The hydrogen interstitial in AsCaFMgO4 [No. 15] was studied in r2SCAN with HSE06 band edges, where its emission width at 300 K (hole capture at charge -1) equals 0.81 eV. F vacancy in Ba2Y(CO3)2F3 [Pbcn] (site 4c at 0 0.1 0.25) was studied in r2SCAN with HSE06 band edges (remark: further charges may be stable), where its emission width at 300 K (hole capture at charge 0) equals 0.65 eV. Within r2SCAN+rVV10 with HSE06 band edges, indium incorporated on the tin sublattice in S3SnZr [No. 62] is found to have an emission width at 300 K (electron capture at charge 0) of 0.34 eV. Within r2SCAN with HSE06 band edges, Eu on Bi's site in Bi4V2O11 [P-1] (site 2i at 0.25 0.47 0.66) is found to have an emission width at 300 K (hole capture at charge -1) of 0.45 eV. Within r2SCAN+rVV10 with HSE06 band edges, a vacancy on the zinc sublattice in ordered Cd0.5Zn0.5Se [No. 122] (remark: further charges may be stable) is found to have an emission width at 300 K (electron capture at charge -1) of 0.34 eV. Within r2SCAN with HSE06 band edges, carbon incorporated on the nitrogen sublattice in BaN8Si6 [No. 44] (4d position, fractional coordinates 0, 0.32, 0.14) is found to have an emission width at 300 K (electron capture at charge 0) of 0.58 eV. A vacancy on the titanium sublattice in ordered Ba0.75Sr0.25TiO3 [No. 107] was studied in r2SCAN with HSE06 band edges (remark: further charges may be stable; By its imaginary polar vibration the perfect crystal would distort at 0 K, and these numbers are for the undistorted form), where its emission width at 300 K (electron capture at charge +1) equals 0.79 eV. Antimony incorporated on the tellurium sublattice in CdTe was studied in HSE06 (remark: further charges may be stable), where its emission width at 300 K (electron capture at charge 0) equals 0.27 eV. Within r2SCAN+rVV10 with HSE06 band edges, Br on Se's site in gamma-GaSe [R3m] (site 3a at 0 0 0.29) is found to have an emission width at 300 K (hole capture at charge 0) of 0.46 eV. Within r2SCAN with HSE06 band edges, Y on Ce's site in CeSiO4 [I41/amd] (remark: further charges may be stable) is found to have an emission width at 300 K (electron capture at charge 0) of 0.55 eV. O vacancy in Fr2ZrW3O12 [C2] (site 4c at 0.13 0.69 0.69) was studied in r2SCAN with HSE06 band edges (remark: further charges may be stable), where its emission width at 300 K (hole capture at charge +1) equals 0.68 eV. Boron incorporated on the silicon sublattice in BaF6Si [No. 166] was studied in r2SCAN with HSE06 band edges, where its emission width at 300 K (electron capture at charge 0) equals 0.82 eV. Within r2SCAN with HSE06 band edges, a vacancy on the zinc sublattice in As2O7Zn2 [No. 15] (8f site at (0.18, 0.31, 0.71)) is found to have an emission width at 300 K (electron capture at charge -1) of 0.75 eV. Within r2SCAN with HSE06 band edges, a vacancy on the zinc sublattice in ordered ZnSe0.5S0.5 [No. 115] is found to have an emission width at 300 K (electron capture at charge -1) of 0.32 eV. Within HSE06, a vacancy on the nitrogen sublattice in ordered Sc0.125Ga0.875N [No. 8] (2a site at (0.76, 0, 0.65)) (remark: further charges may be stable) is found to have an emission width at 300 K (electron capture at charge +2) of 0.55 eV. Within DD-RSH-CAM, tantalum incorporated on the silicon sublattice in hafnon (HfO4Si) is found to have an emission width at 300 K (hole capture at charge 0) of 0.80 eV.